rhombohedral Ba2LaSbO6 (#148), ε_biax = -1% in the (0001) plane
functional: GGA-PBEsol
strain energy: 2.180 meV/atom
avg. in-plane stress (+ = tension): -2.036 GPa